First-principles data

In2RhBa (Cmcm)
functional: r2SCAN
lattice constant a: 4.533 Å
lattice constant b: 11.49 Å
lattice constant c: 8.029 Å
density: 7.460 g/cm³
mean distance to the nearest neighbour: 2.859 Å
shortest distance between two atoms: 2.801 Å

Zn3Mg3S4Se2 (P3m1), substitutional aluminum on the zinc site (site 2 of 3), 1 in 12
functional: r2SCAN
lattice constant a: 3.993 Å
lattice constant c: 19.43 Å
mean distance from the doped site to its 4 nearest neighbours: 2.323 Å
change in volume per atom: 0.615 %

Pb2SeTe (I41/amd)
functional: r2SCAN
lattice constant a: 6.377 Å
lattice constant c: 12.70 Å

HfSr6O8 (Fm-3m)
functional: r2SCAN
lattice constant a: 10.14 Å
density: 5.298 g/cm³
mean distance to the nearest neighbour: 2.341 Å
mean distance from Sr to its 6 nearest neighbours: 2.558 Å

La3Al2O7 (I4/mmm)
functional: r2SCAN
lattice constant a: 3.774 Å
lattice constant c: 20.20 Å

In6ZnGeN8 (Pm), substitutional aluminum on the indium site (site 6 of 6), 1 in 12
functional: r2SCAN
lattice constant a: 6.000 Å
lattice constant b: 3.414 Å
lattice constant c: 11.12 Å
mean distance from the doped site to its 4 nearest neighbours: 1.931 Å
change in volume per atom: -2.687 %

WNb2TaS8 (Pmm2), substitutional bromine on the sulfur site (next to 1 Nb and 2 Ta), 1 in 16
functional: r2SCAN+D3(BJ)
lattice constant a: 3.297 Å
lattice constant b: 12.35 Å
lattice constant c: 5.720 Å
mean distance from the doped site to its 3 nearest neighbours: 2.688 Å
change in volume per atom: 1.204 %

TaW5Mo4 (P4/mmm)
functional: r2SCAN
lattice constant a: 3.169 Å
lattice constant c: 15.91 Å